| Formula | Space group | Case | Method | Remark | Result | experimental value |
|---|---|---|---|---|---|---|
| Y-doped wurtzite Al$_{0.67}$Sc$_{0.33}$N with Y on 8.33% of cation sites | - | (0001) epitaxial film, +2% biaxial strain, alloy modeled by one Al$_{28}$Sc$_{16}$Y$_4$N$_{48}$ SQS | PBEsol | not checked against measurements | cell length a 3.400 Å; c 4.821 Å | - |
| Gd,Ti-codoped polar orthorhombic (Pca2_1) HfO$_2$ with Gd on 12.5% and Ti on 6.25% of the cation sites and compensating vacancies on 3.12% of the O sites | - | zero external stress, random alloy modelled by one Hf$_{26}$Gd$_4$Ti$_2$O$_{62}$ SQS | r2SCAN+rVV10 | not checked against measurements; the polar phase is strongly distorted | cell length a 5.212 Å; b 5.080 Å; c 5.088 Å | - |
| L10 TiGa | - | - | RPBE | - | cell length a 2.844 Å; lattice constant c 4.008 Å | - |
| zb-GaN:Ca,Ta with Ca on 16.7% and Ta on 8.33% of cation sites | - | zero external stress, random alloy modelled by one Ga$_{36}$Ca$_8$Ta$_4$N$_{48}$ SQS | PBEsol | not checked against measurements | cell length a 4.644 Å | - |
| NiAs-type NbS | P6$_3$/mmc | - | r²SCAN | the lattice has imaginary phonons at 295 K in one or more functionals | cell length a 3.298 Å; lattice constant c 6.629 Å | a = 3.32, c = 6.46 Å (NiAs type, with excess S, X-ray powder diffraction) |
| zinc blende ZnO with Mg on 25% of the cation sites | - | stress-free, one quasi-random Zn36Mg12O48 cell | LDA | not checked against measurements | cell length a 4.495 Å | - |
| tetragonal LaC$_2$ | - | - | RPBE | - | cell length a 3.993 Å; lattice constant c 6.607 Å | a = 3.94, c = 6.572 Å (body-centred tetragonal) |
| layered hexagonal (held flat) AlN with In on 8.33% of the cation sites | - | clamped to the wurtzite phase's (0001) plane at +3% biaxial strain, one quasi-random Al44In4N48 cell | r2SCAN+rVV10 | not checked against measurements | cell length a 3.232 Å; c 4.358 Å | - |